DFT results

At the PET-OMat-S (machine-learned potential) level, Hf3SiNb2N6 [P-3m1, #164] shows an average volume per atom of 10.9 A^3/atom.

At the LAK level, GeWO5 [I4mm] (at 3 GPa) shows a calculated band gap Eg of 2.48 eV.

At the PBEsol level, In4PbSi [R3m, #160] shows a c-axis lattice parameter of 28.78 Å, a theoretical density of 7.214 g/cm^3 and an average nearest-neighbor distance of 2.921 Å.

At the PBE level, Li3CuF6 [P21/c, #14] shows a heat of formation of -2.33 eV/atom.

At the revPBE level, Fe5Pt3Ni2 [P4/mmm, #123] (biaxially strained by -4.5% in the (100) plane, cell otherwise fixed) shows a net magnetization of 1.58 Bohr magnetons per atom.

At the PET-MAD-S 1.6 (machine-learned potential) level, Al2SnWO8 [Cm] (+3.38% shear strain between [100] and [010]) shows an E_strain of 2.457 meV per atom and a shear component of the stress tensor of 1.958 GPa.

According to PBEsol, Mg6GaSb [Pmm2, #25] has a theoretical density of 3.249 g/cm^3, an average nearest-neighbor distance of 3.019 Å, an a of 5.072 Å, a b of 6.135 Å, a c-axis lattice parameter of 5.541 Å and a mean distance d_avg of the 12 nearest atoms from the Mg site of 3.127 Å.

At the PBEsol level, ThPt2Si2 [P4/nmm, #129] (-1% equibiaxial strain in (001)) shows a lowest zone-centre optic mode frequency (negative when imaginary) of 75.37 cm^-1.

According to GFN1-xTB (tight binding), InGa2P3 [P3m1] (-3.6% biaxial strain in the (11-20) plane) has an E_strain of 27.20 meV per atom and a mean in-plane normal stress in the tension-positive convention of -5.223 GPa.

According to Tersoff (force field), SiGe [P3m1] has a bulk modulus of 86 GPa.

According to SevenNet-l3i5 (machine-learned potential), ZrMoSe8 [P422, #89] has an average volume per atom of 23.9 A^3/atom.

At the PBE+D3(BJ) level, In3GaSe4 [P3m1, #156] (ε = +2% along [11-20], all other strain components zero) shows an E_strain of 2.201 meV per atom and a tension-positive uniaxial stress of 1.275 GPa.